cubic scandia, oxygen vacancy (VO), total magnetic moment 1 μB for q = +1 and 0 μB for q = 0 / r2SCAN (remark: such values missed their lab check) / emission FWHM at 0 K for hole capture in charge state 0 0.53 eV
4H-silicon carbide (P63mc, hexagonal), vacancy–magnesium complex (VSi–MgSi), kk configuration on Si sites, total magnetic moment 0 μ_B for q = 0 and 1 μ_B for q = -1, metastable configuration for q = -1 / r2SCAN (remark: the same atoms are lower as another defect; the spin is unsure; may be a broken-symmetry spin state; such values missed their lab check) / PL FWHM (0 K, electron capture, initial charge 0) 0.34 eV / emission FWHM at 0 K for hole capture in charge state -1 0.38 eV
zinc-blende SiGe (F-43m), vacancy of Ge next to interstitial H, an ordered alloy, net spin 0 μB at charge -1 and 1 μB at charge -2 / DD-r2SCAN (remark: the same atoms are lower as another defect; the spin is unsure; such values missed their lab check) / emission FWHM at 0 K for hole capture in charge state -2 0.10 eV
alpha-gallium(III) nitride, arsenic–arsenic complex (AsN–AsN), total magnetic moment 0 μB for q = +2 and 1 μB for q = +1 / HISS (remark: such values missed their lab check) / PL FWHM (0 K, electron capture, initial charge +2) 0.45 eV / emission FWHM at 0 K for hole capture in charge state +1 0.37 eV
wurtzite aluminum nitride, vacancy–calcium complex (VAl–CaAl), spin magnetic moments of 1 and 2 μB in charge states -1 and -2, respectively, metastable in charge state -2 / DD-r2SCAN (remark: the pair isn't bound at some charges; such values missed their lab check) / emission FWHM at 0 K for hole capture in charge state -2 0.63 eV
monoclinic HfO2 (P21/c), interstitial Fe, net spin 3 μB at charge +3 and 4 μB at charge +2 / DD-r2SCAN (remark: a lower electronic state was found; the host also self-traps holes; such values missed their lab check) / emission FWHM at 0 K for hole capture in charge state +2 0.59 eV
alpha-Al2O3 (R-3c), Tc on Al's site, net spin 2 μB at charge +2 and 3 μB at charge +1 / DD-r2SCAN (remark: such values missed their lab check) / PL FWHM (0 K, electron capture, initial charge +2) 0.81 eV
diamond cubic silicon, carbon–gold complex (C(i)–Au(Si)), total magnetic moment 0 μB for q = -1 and 1 μB for q = -2 / HISS (remark: the same atoms are lower as another defect; the spin is unsure; may be a broken-symmetry spin state; such values missed their lab check) / emission FWHM at 0 K for hole capture in charge state -2 0.12 eV
InGaZnO4 (P2/m), N on O's site next to a vacancy of Zn, with its cations ordered, on the O site with 2 Ga + 2 Zn neighbours at a mean 2.03 Å, net spin 0 μB at charge -1 and 1 μB at charge -2, in a metastable form at charge -1 / DD-r2SCAN (remark: one charge is never the lowest (negative U); a lower electronic state was found; such values missed their lab check) / PL FWHM (0 K, electron capture, initial charge -1) 0.48 eV
alpha-quartz SiO2 (P3221), Zr on Si's site next to interstitial O, net spin 1 μB at charge -1 and 0 μB at charge -2, in a metastable form at charge -1 / DD-r2SCAN (remark: such values missed their lab check) / PL FWHM (0 K, electron capture, initial charge -1) 0.75 eV / emission FWHM at 0 K for hole capture in charge state -2 0.73 eV
cubic yttria, zirconium at the yttrium position (ZrY), Y site type: 6 × O at mean 2.28 Å, spin polarization 0 μB at q = +1 and 1 μB at q = 0, metastable minimum used for q = +1 / DD-r2SCAN (remark: the host also self-traps holes; such values missed their lab check) / emission FWHM at 0 K for hole capture in charge state 0 0.59 eV
monoclinic gallium(III) oxide, cadmium at the gallium position (CdGa), 6-coordinate Ga site, mean Ga–O bond length 2.00 Å, spin-only moments 2 μB (charge +1) and 1 μB (charge 0) / HSE06 (remark: such values missed their lab check) / PL FWHM (0 K, electron capture, initial charge +1) 0.45 eV
β-silicon nitride, silicon–magnesium complex (SiN–MgSi), N site type: 3 × Si at mean 1.73 Å, spin polarization 1 μB at q = 0 and 0 μB at q = -1, metastable minimum used for q = 0 / HISS (remark: it has rearranged away from the named sites; such values missed their lab check) / PL FWHM (0 K, electron capture, initial charge 0) 0.53 eV / emission FWHM at 0 K for hole capture in charge state -1 0.54 eV
wurtzite beryllia (P63mc, hexagonal), boron at the beryllium position (BBe), spin magnetic moments of 0 and 1 μB in charge states -3 and -4, respectively, metastable in charge state -3 / HISS (remark: the same atoms are lower as another defect; an unsure charge correction; such values missed their lab check) / emission FWHM at 0 K for hole capture in charge state -4 0.74 eV
MgO (Fm-3m), Cr on Mg's site, net spin 3 μB at charge +1 and 4 μB at charge 0 / HSE06 (remark: such values missed their lab check) / emission FWHM at 0 K for hole capture in charge state 0 0.77 eV
rutile germania, cobalt at the germanium position (CoGe), spin magnetic moments of 2 and 3 μB in charge states -1 and -2, respectively, metastable in charge state -1 / HISS (remark: a lower electronic state was found; such values missed their lab check) / emission FWHM at 0 K for hole capture in charge state -2 0.68 eV
monoclinic zirconium dioxide, carbon at the oxygen position (CO), O site type: 3 × Zr at mean 2.09 Å, spin polarization 1 μB at q = +5 and 0 μB at q = +4, metastable minimum used for q = +4 / HSE06 (remark: it has rearranged away from the named sites; one charge is never the lowest (negative U); such values missed their lab check) / PL FWHM (0 K, electron capture, initial charge +5) 0.55 eV
tetragonal STO (I4/mcm, tetragonal), osmium at the titanium position (OsTi), total magnetic moment 1 μB for q = +3 and 2 μB for q = +2 / HISS (remark: depends on the cell's size; may include a distortion of the host itself; such values missed their lab check) / PL FWHM (0 K, electron capture, initial charge +3) 0.57 eV
zinc-blende GaP (F-43m), Pd on Ga's site, net spin 1 μB at charge -2 and 0 μB at charge -3 / r2SCAN (remark: such values missed their lab check) / emission FWHM at 0 K for hole capture in charge state -3 0.14 eV
HZO (HfZrO4) (Pc, monoclinic), nitrogen at the oxygen position (NO), on the O sublattice with 2 Hf and 1 Zr neighbours, average bond length 2.11 Å, total magnetization 1 μB for q = +2 and 0 μB for q = +1, in a metastable structure at q = +1 / DD-r2SCAN (remark: the host also self-traps holes; such values missed their lab check) / emission FWHM at 0 K for hole capture in charge state +1 0.56 eV
hexagonal lanthana (P-3m1, trigonal), germanium at the lanthanum position (GeLa), spin magnetic moments of 1 and 0 μB in charge states 0 and -1, respectively, metastable in charge state -1 / r2SCAN (remark: one charge is never the lowest (negative U); the host also self-traps holes; such values missed their lab check) / emission FWHM at 0 K for hole capture in charge state -1 0.43 eV
bixbyite indium(III) oxide, silver at the indium position (AgIn), In site type: 6 × O at mean 2.18 Å, spin polarization 1 μB at q = +1 and 0 μB at q = 0, metastable minimum used for q = 0 / DD-r2SCAN (remark: a lower electronic state was found; the host also self-traps holes; such values missed their lab check) / emission FWHM at 0 K for hole capture in charge state 0 0.42 eV
C (Fd-3m), Pt on C's site, net spin 3 μB at charge -1 and 2 μB at charge -2 / HISS (remark: such values missed their lab check) / emission FWHM at 0 K for hole capture in charge state -2 0.18 eV
cubic boron arsenide, antimony at the boron position (SbB), total magnetic moment 1 μB for q = +1 and 0 μB for q = 0 / HSE06 (remark: such values missed their lab check) / emission FWHM at 0 K for hole capture in charge state 0 0.15 eV